Computed values

## MgFe2Ir4Al in P4/mmm, #123, (001) surface plane
r2SCAN results
E_surf: 2.60 J m⁻²

## CsMgCl3·6H2O in C2/c, #15
r2SCAN results
shear modulus G: 9 GPa
E-modulus: 22 GPa

## AsF5 in R32, (01-15) surface
r2SCAN+rVV10 results
valence band maximum below the vacuum level: 10.58 eV

## Y2ScFe6Os3B6 in C222, #21
r2SCAN results
D_calc: 9.28 g/cm^3
formation energy ΔEcp relative to the most competing phases: 84 meV/atom
E_coh: 6.01 eV atom⁻¹
Fermi-level density of states: 0.42 per eV per atom

## Gd2RuO5 in C2/c, #15
r2SCAN results
calculated energy gap: 0.83 eV

## Cs5Au5HgBi4 in C2/m
r2SCAN results
formation energy per atom: -0.42 eV atom⁻¹

## Ag4Cu5O10 in P-1, #2
r2SCAN results
formation energy ΔEcp relative to the most competing phases: 43 meV/atom

## Al2C in P21/m, #11
r2SCAN results
net magnetic moment μ: 0.00 μB per atom

## Ta2Cr2C3 in R-3m, #166
r2SCAN results
net magnetic moment μ: 0.00 μB per atom

## Ba4SnIr2O12 in R-3m, #166
r2SCAN results
D_calc: 7.74 g/cm^3
formation energy ΔEcp relative to the most competing phases: 14 meV/atom
E_coh: 5.19 eV atom⁻¹

## FeNb5O14 in C2/m, #12
HSE06 results
calculated energy gap: 3.39 eV

## ZnNi2O4 in I41/a, #88
r2SCAN+U results
largest atomic magnetic moment: 1.00 Bohr magnetons
Js: 0.34 T
energy by which FM order is favored over the best competing order: 7.8 meV per magnetic atom

## OsSb2O7 in P21/c, #14
r2SCAN+rVV10 results
largest atomic magnetic moment: 0.73 Bohr magnetons
Js: 0.00 T
energy by which FM order is favored over the best competing order: -61.5 meV per magnetic atom

## MnGaO2(BO3) in P21/c, #14
r2SCAN+U results
average volume per atom: 8.8 A^3/atom

## In3AsS3 in Cm, #8
r2SCAN+rVV10 results
net magnetic moment μ: 0.00 μB per atom

## Sc2SnO4 in P21/c, #14
r2SCAN+rVV10 results
D_calc: 4.61 g/cm^3
formation energy ΔEcp relative to the most competing phases: 56 meV/atom
E_coh: 6.48 eV atom⁻¹

## CuNiCoSnS4 in P-421m, #113
r2SCAN+rVV10 results
D_calc: 4.74 g/cm^3
formation energy ΔEcp relative to the most competing phases: 84 meV/atom
E_coh: 4.15 eV atom⁻¹
Fermi-level density of states: 0.19 per eV per atom

## Pa2AlC2 in Pnma
r2SCAN results
formation energy per atom: -0.34 eV atom⁻¹

## Na8GeO3N2 in P1, #1
HSE06 results
calculated energy gap: 1.54 eV

## FeIr5 in Cmmm, #65, (131) surface plane
r2SCAN results
WF: 5.34 eV

## Ti2MoCr in Cmmm, #65
r2SCAN results
calculated energy gap: 0.00 eV

## La2PdAg2Bi4 in P4/mmm
r2SCAN+rVV10 results
net magnetic moment μ: 0.00 μB per atom

## CuNi2CrO6 in I41/amd
r2SCAN+U results
average volume per atom: 10.3 A^3/atom

## Ni2Pd4Ag in I4/mmm, #139, double counting: fixed, bands: pbesol, kelvin: 600
PBEsol+DMFT at 600 K with a fixed double counting results
smaller of the magnetic-ion shares of the valence and conduction band edge states in DMFT, taken as 0 when no gap exists or a wide band sets it: 0.00 %

## CuTiSbS4 in I-42d
r2SCAN+rVV10 results
D_calc: 4.32 g/cm^3
formation energy ΔEcp relative to the most competing phases: 33 meV/atom
E_coh: 4.27 eV atom⁻¹

## LiSr3OsO6 in C2, #5
r2SCAN results
net magnetic moment μ: 0.00 μB per atom

## Mg3TeS2 in Cmc21, #36
r2SCAN+rVV10 results
net magnetic moment μ: 0.00 μB per atom

## GeIrO3 in Pmma
r2SCAN results
formation energy per atom: -1.04 eV atom⁻¹

## LiMgMn3Si8B48 in Pm, #6
r2SCAN results
calculated energy gap: 0.00 eV

## Cs2PtI4Cl2 in C2/m, #12
HSE06 results
calculated lowest direct bandgap: 1.59 eV

## B5C2 in P21/c
r2SCAN results
D_calc: 2.71 g/cm^3
formation energy ΔEcp relative to the most competing phases: 57 meV/atom
E_coh: 6.65 eV atom⁻¹

## MoMnSb2 in P3m1
r2SCAN+rVV10 results
formation energy per atom: -0.07 eV atom⁻¹